compound & case & functional & remark & lowest-energy charge state when the Fermi level lies at the monolayer WS$_2$ valence-band edge [e] & most stable charge state for E$_F$ at the CBM of single-layer WS$_2$ [e] \\
\hline
•O≡Hf3 center near the interface of a-HfO$_2$ with single-layer WS$_2$ & 1.5 angstroms inside the HfO$_2$ (amorphous) from interface 2 & HISS & one site in one model; shallow levels aren't counted; the defect moves or rebonds away from this site & 1 & -1 \\